{"formula": "one boron atom introduced into the amorphous Ti₆₀Ni₄₀ structure", "case": "in one cell, at the highest saddle of the easiest endless path, with nearby atoms Ni 1.90, Ni 1.92, Ti 2.19, Ti 2.31, Ti 2.40, Ti 2.41 Å away, without zero-point energy", "xc": "PBEsol on rescaled r2SCAN geometries", "remark": "not checked against measurements; a learned potential made the glass", "permeation activation energy of boron per atom, relative to α-rhombohedral B [eV]": 0.29}
{"formula": "the reactant complex of the gas-phase abstraction Ir(acac)(CO)2 + O → Ir(CH3C(O)CHC(CH2)O)(CO)2 + OH", "case": "triplet; acac: acetylacetonate", "xc": "PBE0-D3(BJ)//ωB97X-D3(BJ)", "remark": "not checked against measurements", "H(298 K) − ΣH(free reactants, 298 K) [kJ/mol]": -95.9}
{"formula": "Pt₂Al₃", "sg": "P-3m1, trigonal", "case": "unsupported nanowire of diameter 0.49 nm with its axis along [2-1-10], made, Al₃Pt₂ per period, 5 atoms in total", "xc": "DFT (r2SCAN)", "remark": "partly reconstructed from the ideal cut", "average bond length change upon relaxation from the ideal cut [%]": -0.8, "greatest width of the nanowire between atomic centres [Å]": 3.4}
{"formula": "single titanium atom on the (100) face of tungsten", "xc": "r2SCAN+rVV10", "remark": "the slab's magnetism may be an artefact", "d_min(adatom–W) at the lowest-energy adsorption site [Å]": 2.62, "height h at the preferred adsorption site, above the top atom of the clean surface [Å]": 1.48, "Bader charge q in the most favorable site [e]": 0.72, "absolute value of the Hirshfeld-projected spin moment on the adatom, most stable site [μ_B]": 0.54}
{"formula": "single indium atom on the (100) face of molybdenum", "xc": "transition-state theory on r2SCAN+rVV10 with PBEsol's prefactor", "remark": "this method missed its lab check on barriers; the slab's magnetism may be an artefact", "surface-diffusion hop rate per path, lowest-barrier direction, 25 °C [s⁻¹]": 0.069, "surface-diffusion hop rate per path, lowest-barrier direction, 100 °C [s⁻¹]": 39, "surface-diffusion hop rate per path, lowest-barrier direction, 250 °C [s⁻¹]": 54000, "surface-diffusion hop rate per path, lowest-barrier direction, 400 °C [s⁻¹]": 3e+06}
{"formula": "isolated slab with 10 metal-atom layers built from bulk ferroelectric Pca21 HfO₂ in the (101) orientation", "case": "bare slab, polar direction along c", "xc": "r2SCAN+rVV10", "remark": "this method missed its lab check; it may have no barrier to the lower form; only metastable", "percent change in the distance between cation planes 1 and 2 with respect to the bulk (counting from the positively polarized surface) [%]": -25.0, "percent change in the distance between cation planes 2 and 3 with respect to the bulk (counting from the positively polarized surface) [%]": 11.7, "percent change in the distance between cation planes 3 and 4 with respect to the bulk (counting from the positively polarized surface) [%]": -2.9, "percent change in the distance between cation planes 4 and 5 with respect to the bulk (counting from the positively polarized surface) [%]": 2.0, "percent change in the distance between cation planes 5 and 6 with respect to the bulk (counting from the positively polarized surface) [%]": 1.3, "percent change in the distance between cation planes 6 and 7 with respect to the bulk (counting from the positively polarized surface) [%]": 0.7}
{"formula": "gallium nitride", "case": "Ca_Ga-Sc_Ga associate, charge -1, atom: Sc with 4 N at 2.00 to 2.09 Å, part of the defect", "xc": "HSE06 ΔSCF on r2SCAN geometries", "remark": "such values missed their lab check, which had only other elements", "Sc 2p core-level binding energy shift relative to substitutional Sc on the Ga site in charge state 0 [eV]": -0.66}
{"formula": "HfZrO4", "sg": "Pc", "case": "Ga on Hf's site next to a vacancy of O, polar orthorhombic phase, Hf and Zr in alternate (001) planes, charge -2, spin 1/2, on the O site with 2 Hf and 1 Zr at a mean 2.11 Å, about C1 symmetry, nucleus: Zr with 7 O at 2.05 to 2.30 Å, with the most spin", "xc": "hybrid DFT (HSE06)", "remark": "hardly checked against measurements for such a metal; much of the isotropic part may be the PAW potential's error; the isotropic part is numerically unsure by about 3 MHz; the orbital term is left out, and may be large; the isotropic part lacks core polarization", "smallest-magnitude principal value of the ⁹¹Zr hyperfine tensor [MHz]": 7.15, "intermediate-magnitude principal value of the ⁹¹Zr hyperfine tensor [MHz]": 43.7, "A(⁹¹Zr) principal value (largest in magnitude) [MHz]": 46.2}
{"formula": "amorphous multicomponent oxide with In, Ga and Zn cations in a mole ratio of 5:1:6", "case": "In atom (bonded to 5 O; 3.73 Å from the defect) at an O vacancy holding one H (charge +1; as H on metal; the missing O was bonded to 2 In and 2 Zn; nearest metals Zn at 2.0 Å, In at 2.1 Å, In at 2.1 Å, Ga at 3.7 Å and Ga at 3.7 Å)", "xc": "LAK on r2SCAN geometries", "remark": "such values missed their lab check, which had only other elements; a learned potential made the glass; includes a lasting rearrangement of the glass", "¹¹⁵In nuclear quadrupole coupling constant (C_Q) [MHz]": -67}
{"formula": "an extra Ag atom in amorphous ZrSiO4", "case": "mean over cells' lowest sites", "xc": "HSE06 on r2SCAN geometries", "remark": "not checked against measurements; a learned potential made the glass; a charge between them is left out, as it didn't stay on the guest", "transition level (+/−) above Ev [eV]": 4.51}
{"formula": "amorphous multicomponent oxide with In, Ga and Zn cations in a mole ratio of 2:1:3", "case": "In atom (with a share of the trapped electrons; neighbours O at 2.06, 2.09, 2.14 and 2.24 Å; nearest metal Zn at 3.13 Å; 2.09 Å from the defect) at an O vacancy (charge 0; the missing O was bonded to 3 In and 1 Zn; nearest metals Zn at 1.9 Å, In at 1.9 Å, In at 2.1 Å, In at 2.3 Å and Ga at 3.3 Å)", "xc": "HSE06 ΔSCF on r2SCAN geometries", "remark": "not checked against measurements; a learned potential made the glass", "In 3d binding energy relative to the average for indium in the defect-free film [eV]": -0.10}
{"formula": "Dy2O3", "sg": "Ia-3, #206", "case": "substitutional Cu on the Dy site, at the 8a Wyckoff position with 6 O nearest neighbours, average distance 2.28 Å", "xc": "DD-RSH-CAM", "dNN(Cu–O) at q = +2 [Å]": 1.97, "off-center distance of the Cu dopant, charge state +2 [Å]": 0.18, "dNN(Cu–O) at q = +1 [Å]": 2.05, "off-center distance of the Cu dopant, charge state +1 [Å]": 0.01, "dNN(Cu–O) at q = 0 [Å]": 2.07, "off-center distance of the Cu dopant, charge state 0 [Å]": 0.00}
{"formula": "α-Al₂O₃(0001) hydroxylated to 15.3 bridging OH/nm²", "case": "reaction O-H* + TiCp(NMe2)3 → O-Ti(C5H5)(NMe2)2* + HNMe2 (first ligand exchange), periodic cell with a 1.37 nm² cross section", "xc": "r2SCAN+rVV10", "remark": "this method missed its lab check on barriers; a lower path may exist", "activation energy Ea measured from the adsorbed state [eV]": 1.53, "transition state energy ETS referenced to the non-interacting reactants [eV]": 0.49, "reverse barrier from the adsorbed products [eV]": 0.08}
{"formula": "Si₃₀B₈O₇₂ model of borosilicate glass with four B for every 15 Si", "case": "reaction B-O + HCl → B-Cl + H-O of one molecule with one B-O bond, local environment of one typical 1.37 Å bond: 3 O around the attacked B, 1 B and 1 Si around the departing O, with a 131° bond angle at the latter", "xc": "r2SCAN+rVV10", "remark": "barely checked against measurements; the glass is a bond-switching model; probably about 0.2 eV too low, to judge by coupled cluster on molecules; the highest of 2 saddles", "energy of the activated complex relative to the free gas and the bare glass [eV]": 0.81, "energy barrier relative to the most stable pre-reaction complex at the bond [eV]": 1.02}
{"formula": "vacancy of O at the head-to-tail 90° domain wall on (011) in polar orthorhombic (Pca21) Hf0.5Zr0.5O2", "case": "a twin that exchanges b and c, by the operation (a,c,b), cations ordered in planes that alternate along a, charge 0, defect at (0.25, 0.75, 0.75) of the non-polar parent's cell, 3-fold O site, one defect per 75 Å² of wall, wall moving with oxygen staying in its cation tetrahedron", "xc": "PBEsol on r2SCAN+rVV10 geometries", "remark": "not checked against measurements", "domain-wall motion barrier without the defect, for the same wall area [eV]": 0.068}
{"formula": "gaseous GaH2Et", "case": "name: ethyldihydridogallium", "xc": "G0W0@ωB97X-D3(BJ)//ωB97X-D3(BJ)", "remark": "not checked against measurements", "BE of occupied level 8 (levels counted from the highest, degeneracies grouped) [eV]": 20.2, "BE of occupied level 9 (levels counted from the highest, degeneracies grouped) [eV]": 24.0, "BE of occupied level 10 (levels counted from the highest, degeneracies grouped) [eV]": 26.0}
{"formula": "(001)Ge/GeO₂ structure", "case": "O atom (bonded to 2 Ge at 1.76 to 1.77 Å with an angle of 154°; 1.8 Å from the defect's centre; 0.5 Å into the Ge from the interface) at a Ge dangling bond (backed by two Ge and one O) (charge 0; spin moment 1 μB; 0.8 Å into the Ge from the interface) in a stack", "xc": "hybrid DFT (HSE06)", "remark": "one small model of the interface", "O IAO charge (ground state) [e]": -0.81}
{"formula": "amorphous In-Zn oxide (In:Zn = 1:1)", "case": "O atom (neighbours Zn at 1.93 Å (which has 4 O), In at 2.16 Å (6 O), In at 2.21 Å (5 O), In at 2.23 Å (5 O); 2.73 Å from the defect) at an O vacancy holding one H (charge +1; as H on metal; the missing O was bonded to 2 In and 2 Zn; nearest metals Zn at 1.9 Å, In at 2.1 Å, Zn at 2.6 Å, In at 3.0 Å and In at 3.6 Å)", "xc": "HSE06 ΔSCF on r2SCAN geometries", "remark": "not checked against measurements; a learned potential made the glass; without the cell's charged background, about 0.2 eV higher per unit of positive charge", "O 1s binding energy relative to the average for oxygen in the defect-free film [eV]": 0.39}
{"formula": "an extra Sn atom in amorphous WN", "case": "relaxed from the largest voids, mean over sites", "xc": "DFT (r2SCAN)", "remark": "this method missed its lab check; a learned potential made the glass; other atoms move most in some hops; an estimate, as the glass settled further at some sites; the glass settled further at some sites; single hops understate the barrier to diffusion", "solution energy at the saddle point of the lowest-barrier hop, relative to bulk Sn [eV]": 3.74}
{"formula": "NiSi", "sg": "Pnma", "case": "free-standing 1.11 nm thick (001) film, 16 atomic layers, both faces Si-terminated and cut 0.59 Å above the next Ni layer, with 5.9 F atoms/nm² adsorbed in an ordered layer on the top face, 300 K, current along [100]", "xc": "RPBE on rescaled r2SCAN geometries", "remark": "not checked against measurements", "ballistic conductance per unit width [G₀/nm]": 6.55, "area-normalized ballistic conductance [×10¹⁵ S/m²]": 0.449, "Sharvin conductance per unit area relative to the bulk value": 0.704, "electrical conductivity normalized to the bulk value for the same constant relaxation time": 0.449, "ballistic conductance relative to the clean film along the same crystal direction": 1.10}
{"formula": "Zr_Si near the o-Hf₀.₅Zr₀.₅O₂(100)/a-SiO₂ interface", "case": "z = 1.1 Å into a-SiO₂ (z = 0 at interface 1), bonding neighbors: 4 O", "xc": "HISS", "remark": "one site in one model; the same calculation in HSE06 missed its lab check", "Et − EV (0/-1, o-Hf₀.₅Zr₀.₅O₂) [eV]": 6.24}
{"formula": "second intermediate species formed when an aqueous HF₂⁻ ion breaks the silicon–nitrogen bond of the SiCN model compound SiF₃-N(CH₃)SiH₃", "case": "3 further explicit waters, etchant at 1 mol/L, associative path; at this point: adduct", "xc": "ωB97M-V/SMD//B3LYP-D4", "Wiberg bond index of the Si–N bond to the leaving group": 0.47, "central Si atomic charge (IAO) [e]": 2.05, "leaving N atom charge (IAO) [e]": -0.81}
{"formula": "bare (100)-oriented Cu", "case": "band of the antisymmetric N-C stretch of CH3 bonded to N (mixed with the rock of CH3 bonded to N; one mode per cell) at the reacting site after the step SiMe3(NMe2) → SiMe3* + NMe2*, lateral cell size 1.0 nm²", "xc": "rev-vdW-DF2", "remark": "not checked against measurements; the product may have lower forms", "infrared intensity per cell for polarization perpendicular to the surface [km/mol]": 0.0}
{"formula": "dissociation of adsorbed SiH₂I₂ into SiHI₂* and H* on Ni-terminated δ-Ni₂Si(100) (lattice parameters b < a < c) bearing 5.7 Cl atoms per nm²", "case": "simulation cell of 1.05 nm² in the surface plane", "xc": "harmonic transition-state theory on RPBE//rev-vdW-DF2", "log10 of the reverse rate constant in s⁻¹ at 300 °C, per site at unit coverages": 5.9, "decadic logarithm of the reactive sticking coefficient at 300 °C in the absence of blocking by the layer": -6.7}
{"formula": "amorphous multicomponent oxide with In, Ga and Zn cations in a mole ratio of 4:1:1", "case": "O atom (bonded to 1 In and 2 Ga; to 2 In and 2 Ga without the defect; 3.29 Å from the defect) at an O vacancy holding one H (charge -1; as H on metal; the missing O was bonded to 3 In and 1 Zn; nearest metals In at 1.9 Å, Zn at 2.2 Å, In at 2.3 Å, In at 2.5 Å and Ga at 3.2 Å)", "xc": "DFT (r2SCAN)", "remark": "such values missed their lab check; a learned potential made the glass; it may ionize in a larger cell; metals trap two of the electrons, and in HSE06 such forms are almost never as stable as charge +1", "C_Q (e²qQ/h) of ¹⁷O [MHz]": 5.09, "EFG tensor asymmetry": 0.85}
{"formula": "cleavage of Si-C in SiF₃-CH₂SiH₃ by 2 HF (aq), cluster model of SiC or SiCO", "case": "explicit solvation by 3 extra waters, 1 molar etchant in preassociated form, associative channel", "xc": "r2SCAN-D4/SMD//B3LYP-D4", "remark": "this method missed its lab check", "reactant-complex free energy at 25 °C, referenced to the free reactants [kJ/mol]": 25.9, "ΔG_TS1 referenced to the separate reactants (Si–F bond making and H transfer, T = 25 °C) [kJ/mol]": 37.0, "Gibbs free energy of the intermediate (adduct) relative to the separated reactants at 25 °C [kJ/mol]": 23.8, "Gibbs energy of TS II relative to the separated reactants, Si–F bond formation, Si–C bond cleavage and H transfer, 25 °C [kJ/mol]": 123.5, "relative free energy of the product complex (PC) at 25 °C, with the sum of the isolated reactants set to zero [kJ/mol]": -89.3}
{"formula": "Pt(MeCp)Me3 adsorbed on bare θ-TaN(0001), ending in Ta", "case": "1.12 intact molecules per nm²", "xc": "r2SCAN+rVV10", "remark": "partly dissociated, with a bond stretched by over 18%; the surface is metastable, as it has a lower form; at best metastable, as a reacted form is lower in r2SCAN+rVV10", "adsorption-induced deformation energy of the surface [eV]": 0.54, "energy cost of distorting the adsorbate from its free geometry to its adsorbed geometry [eV]": 8.97, "interaction energy between the distorted adsorbate and distorted surface [eV]": -15.91, "nonlocal dispersion contribution to the adsorption energy [eV]": -1.31}
{"formula": "α-cristobalite SiO₂(101) surface with a single-silanol density of 4.9 nm⁻²", "case": "reaction O-H* + O-WF5* → (O)2WF4* + HF (later ligand exchange; following O-H* + WF6 → O-WF5* + HF; the grafted W is bonded to one O of the surface), 1.63 nm² slab cell", "xc": "rev-vdW-DF2//r2SCAN+rVV10", "remark": "not checked against measurements", "overall reaction energy, products separated [eV]": 0.71, "reaction energy to the separated products at the best site found [eV]": 0.53, "reaction energy to the adsorbed products, before desorption [eV]": 0.93, "desorption energy of the gaseous product [eV]": -0.23}
{"formula": "bare CoSi2(111), ending in a Si-Co-Si trilayer", "case": "surface Co atom (bonded to 7 Si, and to Cl of the adsorbate; 0.5 Å below the adsorbate-free surface's top heavy atom; one of 2 alike) beside reacted SnCl4 (split into Cl2Sn (on Co and Si) and 2 × Cl (on Co and Si)), coverage 0.91 per nm²", "xc": "RPBE ΔSCF on r2SCAN+rVV10 geometries", "remark": "its lab check passed, but had no case like this; other products may be lower", "ΔEB(Co 2p3/2) relative to the substrate line [eV]": -0.23}
{"formula": "amorphous In-Ga-O with In:Ga = 1:2", "case": "O atom (of those within 4 Å) whose 1s level changes most at an O vacancy (charge 0)", "xc": "HSE06 on r2SCAN geometries", "remark": "such values missed their lab check; a learned potential made the glass; some sites may ionize in a larger cell; some sites include a lasting rearrangement of the glass", "mean magnitude of the ¹⁷O quadrupolar coupling constant C_Q over 33 sites [MHz]": 4.85, "smallest magnitude of C_Q = e²qQ/h for ¹⁷O among 33 sites [MHz]": 1.84, "upper end of the range of ¹⁷O C_Q magnitudes across 33 sites [MHz]": 7.74, "standard deviation (1σ) of the magnitude of the ¹⁷O quadrupolar coupling constant C_Q over 33 sites [MHz]": 1.35, "size of the quadrupole coupling C_Q of ¹⁷O, mean over the 4 sites where it's bonded to 3 Ga [MHz]": 5.71, "absolute value of C_Q(¹⁷O), averaged over the 9 sites with 2 In + 1 Ga coordination [MHz]": 4.70}
{"formula": "carbon", "sg": "Fd-3m, cubic", "case": "Mg_C-O_C associate, charge -1, spin 1/2, about Cs symmetry, nucleus: Mg with 1 O at 1.75 Å and 10 C at 1.84 to 2.56 Å, part of the defect, 2.55 Å from the atom with the most spin", "xc": "r2SCAN on HSE06 geometries", "remark": "the isotropic part lacks core polarization", "A_iso(²⁵Mg) [MHz]": 1.44, "anisotropic ²⁵Mg hyperfine coupling constant b (A∥ = a + 2b) [MHz]": -0.33}
{"formula": "tetragonal SrTiO3", "sg": "I4/mcm", "case": "Cd on Ti's site, charge -2, atom: Sr with 12 O at 2.59 to 2.98 Å, 3.4 Å from the defect", "xc": "DFT (r2SCAN)", "net Bader charge on Sr in the ground state [e]": 1.62, "Δq_Bader(Sr) relative to the pristine bulk [e]": -0.01}